When La₃PTe₂ (I4/mmm) is calculated with PBE+D3, the density of states at the Fermi level is 0.318 states/eV per atom.
We ran LDA on TaMo₂SnSe₃S₅ (P3m1) and found that its volume is 19 Å³/atom.
When the (110) facet of LiCrRu₂ (Fm3̄m) (10.3 Å film) is calculated with LDA (remark: doubtful: it includes the strain energy of another functional's geometry), the surface energy is 2.6 J/m2.
When ZrSiS (P4/nmm) is calculated with r2SCAN, the lattice constant a is 3.547 Å, the lattice constant c is 8.158 Å, the density is 4.898 g/cm³, the mean distance to the nearest neighbour is 2.611 Å and the shortest distance between two atoms is 2.508 Å. In experiments on ZrSiS (P4/nmm), a = 3.55, c = 8.07 Å (PbFCl type, X-ray diffraction) and the density is 4.96 g/cm³ (tetragonal, calculated from X-ray cell).
We ran PBEsol on Se-site As in ordered MgSe₀.₂₅Te₀.₇₅ (P4̄m2) (1 in 4) and found that its lattice constant a is 4.541 Å, its lattice constant c is 12.22 Å, its mean distance from the doped site to its 4 nearest neighbours is 2.625 Å and its change in volume per atom is 0.186 %.
When ordered Hf₀.₅Zr₀.₅N (P6̄m2) is calculated with PBE (remark: doubtful), the mean Fermi velocity is 4.610 10⁵ m/s.
We ran LDA on the (101̄0) facet of InAlO₃ (P6₃/mmc) (11.3 Å film) and found that its ionization potential is 5.9 eV.
We ran PBEsol on Al-site Mg in LuGa₂AlO₆ (R3) (1 in 4) and found that its calculated widest gap near the Fermi level is 3.373 eV and its calculated gap between filled and empty levels is 0.000 eV.
We ran PBEsol on rutile MoO2 (P42/mnm) and found that its largest spin moment on one atom is 1.764 μB.
When W substituting for V in V2NbC3 (P-3m1) (25% W) is calculated with PBEsol, the density of states within about 0.4 eV of the Fermi level is 0.488 states/eV per atom.
When La₄BiSb (I4mm) is calculated with PBE, the bulk modulus is 49 GPa.
We ran PBE on a slab cut parallel to the (101̄0) plane of Pd (about 14 Å thick, with Rh for the outermost Pd) (remark: doubtful) and found that its largest spin moment on one atom is 0.343 μB.